Calculated properties

We ran MACE-MPA-0 (machine-learned potential) on cubic Mn2CoAl (space group F-43m) (uniaxial [001] strain of +1%, laterally clamped) (remark: without LO-TO splitting) and found that its highest zone-center phonon is 272 cm-1. We ran MACE-MPA-0 (machine-learned potential) on tetragonal Ti2VIr2CuGa2 (space group P-4m2) and found that its bulk modulus is 189 GPa.